Computed values

CaV₂O₆ [C2/m, #12], vanadium-site Nb (Nb(V)), 1/6 substitution | GAM (remark: doubtful: it includes the strain energy of another functional's geometry) | substitutional energy: -1.1 eV
As₂Se₃ [P3̄m1, #164] | MS1 | harmonic average of the effective mass of holes over crystal directions: 0.455 m_e
zinc-blende MgS, neutral interstitial Li atom (Liᵢ), supercell of 54 atoms | HSE06 | calculated largest eigenvalue gap in the neighborhood of the Fermi level: 4.391 eV | calculated gap between the highest occupied and lowest unoccupied levels: 0.000 eV
Li₂NiO₂, film, in (0001) orientation,, around 10 angstroms thick, outermost lithium swapped out for copper | GGA-PBEsol | average nearest-neighbour interatomic distance: 1.993 Å | z_max − z_min of the atomic positions: 9.135 Å | distance from a substituent to the closest unsubstituted atom of the slab: 2.033 Å
scheelite-type BaWO₄, W-site Ga (Ga(W)), 1/8 substitution | HSE06 | substitutional energy: 9.4 eV
MoPtNi2 [Pnma], neutral Mo-on-Ni antisite (site 2 of 2), 32-atom cell | r²SCAN | mean outward NN displacement Δr around the defect: 0.033 Å | largest displacement of a host atom: 0.079 Å
ScBiO₃ [P2₁/c, #14], (001) surface plane, 11.3 Å thin film | MACE-MPA-0 (machine-learned potential) | E_surf: 0.4 J/m2
WMoS₄ [Cmm2, #35], 2D form, 4-layer slab | PET-MAD-S 1.6+D3(BJ) (machine-learned potential) | cleavage energy Ecl: 0.6 J/m2